crystal  symmetry  method  remark  static dielectric constant κ  experiment
Li3Au3H4F2  Cm  PBEsol  doubtful  16.4  -
Rb2SrSnS4  I-42m  PBEsol  -  8.9  -
BeCd4SSe4  Imm2  PBEsol  doubtful  11.3  -
cubic BaZrO3  -  r2SCAN  -  54.1  static permittivity = 43 (cubic perovskite)